Task: estimate the r²SCAN+rVV10 result for the reaction Mo(cht)(CO)3 → Mo(cht)(CO)2* + CO (Mo(cht)(CO)3 = tricarbonyl(cycloheptatriene)molybdenum) at a full inhibitor layer of butanal (bound by butanal → C4H8O*; 0.9 per nm²) on amorphous Si<sub>3</sub>N<sub>4</sub> with 4.3×10¹⁴ cm⁻² NH<sub>2</sub> and 4.3×10¹⁴ cm⁻² NH (slab cell with a surface area of 1.16 nm²) (remark: not checked against measurements; its edge-sharing tetrahedra may be unusually reactive; one patch of a glass that a learned potential made; the slab has a lower form).
Answer: final-state energy with products adsorbed, relative to reactants at infinite separation -0.03 eV and E(separated products) − E(separated reactants) 0.20 eV